First-principles data

amorphous SiO2 with 4.1 OH/nm², reaction Mo(CO)6 → Mo(CO)5* + CO at a full inhibitor layer of butyltrihydroxysilane (bound by Si(nBu)(OH)3 + H* → SiC4H11O2* + H2O; 2.8 per nm²), supercell area of 1.45 nm² by HSE06-D3(BJ)//r²SCAN+rVV10 (remark: not checked against measurements; from a constrained structure, not a true saddle; one patch of a glass that a learned potential made; the slab has a lower form) => TS energy relative to separated reactants 1.19 eV, activation barrier relative to the adsorbed state 1.90 eV, ΔETS, inhibited minus uninhibited surface, each at its best site 0.93 eV
amorphous indium gallium oxide with an atomic In:Ga ratio of 1:1, O atom (bonded to 4 In; 2.92 Å from the defect) at an O vacancy (charge +2; the missing O was bonded to 1 In and 2 Ga; nearest metals Ga at 1.8 Å, In at 2.3 Å, Ga at 2.7 Å, Ga at 2.8 Å and In at 3.2 Å) by LAK on r²SCAN geometries (remark: such values missed their lab check; a learned potential made the glass; includes a lasting rearrangement of the glass) => ¹⁷O quadrupole coupling C_Q (eQV_zz/h) 1.81 MHz
pristine RuAl(110) by r²SCAN ΔSCF on r²SCAN+rVV10 geometries (remark: its lab check passed, but had no case like this; its calibration, in a metal, may not carry over) => EB(Ru 3d5/2) in the bulk (interior line, EF = 0, calibrated to one experimental peak) 278.67 eV, EB(Al 2p3/2) in the bulk (interior line, EF = 0, calibrated to one experimental peak) 71.62 eV
pristine InP(110), C atom (bonded to 3 H and O) of intact adsorbed MeOH, surface coverage 0.68 nm⁻² by r²SCAN+rVV10 => bond distance R(C–H) 1.09 Å, bond distance R(C–O) 1.44 Å, vertical position with respect to the top non-H surface atom prior to adsorption 2.3 Å
gas-phase dissociative electron attachment e⁻ + Au(PMe3) → Au⁻ + PMe3 by r²SCAN-D4//ωB97X-D3(BJ) (remark: not checked against measurements) => thermochemical threshold Eth(0 K) -0.53 eV
In-Ga-Zn oxide (amorphous, 2:1:2 metal atomic ratio), Zn atom (bonded to 4 O; 3.98 Å from the defect) at an O vacancy (charge 0; the missing O was bonded to 3 In and 1 Ga; nearest metals Ga at 1.6 Å, In at 1.9 Å, In at 2.4 Å, In at 2.4 Å and Ga at 3.5 Å) by LAK on r²SCAN geometries (remark: such values missed their lab check; a learned potential made the glass) => ⁶⁷Zn quadrupolar coupling constant C_Q 25.4 MHz
HNMe2 adsorbed on bare Si(100), with buckled dimers (p(2×2)), 0.85 intact molecules per nm² by r²SCAN+rVV10 (remark: this method missed its lab check) => Ead (negative values indicate attraction to the surface) -2.02 eV
Cl-covered Cu(100) at a coverage of 11.8 Cl atoms/nm², starting from the clean surface, removal of one surface atom as Cu(g), cell area 1.01 nm² by r²SCAN+rVV10 (remark: not checked against measurements; a rebuilt layer, which a real surface needn't reach; an upper bound) => E_rem, lowest value among the sites found, any ligands sourced from the surface 4.83 eV
(112) facet of tetragonal MoSi2, Si-terminated, with adsorbed CH3C, A = 1.24 nm² by r²SCAN+rVV10//rev-vdW-DF2 (remark: not checked against measurements; the surface itself rearranges; lies above a mixture of thinner and denser layers in rev-vdW-DF2) => adsorbate formation energy averaged over the layer, 8.1 nm⁻², with chemical potentials set by CH4(g) and H2(g) 2.16 eV
the reaction Ru(chd)(CO)3* → Ru(cyclo[CH2CHCHCHCHCH])(CO)3* + H* on Ru(0001) precovered with 7.5 CO per nm², 1.59 nm² cell, chd: 1,3-cyclohexadiene by optB88-vdW//rev-vdW-DF2 (remark: this method puts whole depositions too far uphill) => reaction energy for separately adsorbed reactants and products 0.20 eV
amorphous HfO2 with 6.7 OH/nm², reaction O-H* + Hf(NMe2)4 → O-Hf(NMe2)3* + HNMe2 (Hf(NMe2)4 = tetrakis(dimethylamido)hafnium) at a full inhibitor layer of butanethiol (bound by BuSH + OH* → C4H9S* + H2O; 3.3 per nm²), less one molecule per cell,, 1.19 nm² slab cell, gas phase at 10 Pa by transition-state theory on rev-vdW-DF2//r²SCAN+rVV10 (remark: not checked against measurements; an unconfirmed saddle; one patch of a glass that a learned potential made; the separated products may be too high; with estimated vibrations) => log10 of the net turnover frequency in s⁻¹ at 150 °C, neglecting competing reactions 3.1, log10 of the net turnover frequency in s⁻¹ at 250 °C, neglecting competing reactions 1.4, log10 of the net turnover frequency in s⁻¹ at 350 °C, neglecting competing reactions 0.2
amorphous indium zinc oxide with an atomic In:Zn ratio of 1:5, O atom (bonded to 1 In and 3 Zn; 3.91 Å from the defect) at an O vacancy (charge +2; the missing O was bonded to 4 Zn; nearest metals Zn at 2.0 Å, Zn at 2.4 Å, Zn at 2.4 Å, Zn at 2.5 Å and Zn at 3.2 Å) by DFT-r2SCAN (remark: such values missed their lab check; a learned potential made the glass; includes a lasting rearrangement of the glass) => ¹⁷O quadrupole coupling C_Q (eQV_zz/h) 2.38 MHz, η (EFG) 0.39
bare W(110), F atom (in F4Mo; bonded to Mo, and to W of the surface; one of 3 alike) of reacted MoF6 (split into F4Mo (on W) and 2 × F (on W)), coverage 0.88 per nm² by PBEsol ΔSCF on r²SCAN+rVV10 geometries (remark: its lab check passed, but had no case like this; other products may be lower) => Fermi-referenced F 1s XPS binding energy calibrated to a single measured peak 684.67 eV
gaseous Mo(CO)3(NMe3), name: tricarbonyl(trimethylamine)molybdenum by ωB97M-V//ωB97X-D3(BJ) (remark: not checked against measurements) => EA_ad 0.52 eV
4H-silicon carbide, vacancy on the Si sublattice complexed with a substitutional Cl impurity at the C site, 4H polytype, charge 0, spin 1/2, on the hexagonal site of C and the quasi-cubic site of Si, about C1 symmetry, nucleus: Si with 4 C at 1.84 to 1.90 Å, 1.84 Å from the atom with the most spin, the higher in isotropic coupling's size of 2 such by DFT-HSE06 (remark: the isotropic part lacks core polarization) => isotropic ²⁹Si hyperfine parameter A_iso 29.6 MHz, ²⁹Si anisotropic HFCC A_aniso (A∥ = A_iso + 2A_aniso) 0.51 MHz
H interstitial in amorphous Ga-Zn-O (Ga:Zn = 1:2), 156-atom supercell, sample 3 by HSE06 (relaxed in HSE06) (remark: a learned potential made the glass; not checked against measurements; the RPA puts such levels lower in energy) => (+1/-1) CTL below the CBM (minimum-energy site for each charge, hydridic H only at -1) -0.48 eV, Ec − E(+1/-1), lowest-energy site for each charge state -0.48 eV
GaP (space group F-43m), in tension along [111], other stresses relaxed by DFT-r2SCAN => true stress at 15% elongation 16.3 GPa, true stress at 17.5% elongation 15.9 GPa
gas-phase dissociation SiMe2Br2 → SiMe2Br + Br by ωB97M-V//ωB97X-D3(BJ) (remark: not checked against measurements) => bond dissociation energy at 0 K 4.16 eV
gaseous NiCl2(NCMe)⁺, doublet, cation of: (acetonitrile)dichloronickel by ωB97X-D3(BJ) => Hirshfeld charge on Ni 0.58 e, Hirshfeld net atomic charge on each chlorine 0.02 e, Hirshfeld charge on the acetonitrile ligand 0.38 e, spin population (Hirshfeld) of the nickel atom 1.70, lowest Hirshfeld spin population on a single Cl atom -0.38, highest Hirshfeld atomic spin density on any Cl atom -0.36
wurtzite ZnO with 25% Cd on the cation sublattice, (0001) thin film under -2% biaxial strain, one quasirandom Zn36Cd12O48 supercell, monodomain state by DFT-r2SCAN (remark: not checked against measurements) => 33 component of the piezoelectric stress tensor e 1.13 C/m², 31 component of the piezoelectric stress tensor e -0.79 C/m², 15 component of the piezoelectric stress tensor e -0.61 C/m², effective thin-film piezoelectric coefficient e31,f -1.38 C/m²
NiSi (nickel monosilicide) (space group #62), freestanding 0.56-nm-thick (001)-oriented thin film, slab of 8 atomic layers cleaved to leave Si 0.59 Å above the underlying Ni plane on each face by RPBE on rescaled r²SCAN geometries (remark: a slightly lower magnetic state may exist) => N(EF) 0.587 states/(eV atom)
the gas-phase ion-pair formation e⁻ + TaO2(OH) → TaO2⁺ + OH⁻ + e⁻ by ωB97M-V//ωB97X-D3(BJ) (remark: not checked against measurements) => thermochemical threshold Eth(0 K) 11.91 eV
V_O near the a-ZrO2/a-Al2O3 interface, z = 3.1 Å into a-Al2O3 (z = 0 at interface 2), bonding neighbors: 3 Al by TASK (remark: one site in one model; shallow levels aren't counted; the defect moves or rebonds away from this site; a lower structure may be missing) => stable charge state at the VBM of amorphous ZrO2 2 e, q(EF = E_CBM), a-ZrO2 0.00 e
the aqueous cleavage of the Sc-O bond of Sc(OH)F(H2O)-OSc(OH)2(H2O) (a cluster model of Sc2O3) by H3PO4, 3 further explicit waters, etchant at 1 mol/L, a path on which the metal first binds the new group by ωB97M-V/SMD//B3LYP-D4 (remark: this method missed its lab check; includes the metal's uptake of water; the metal may hold too few waters; forms with a further bridge, which can be much lower, were left out) => E_elec(PC) rel. to isolated reactants -200.8 kJ mol⁻¹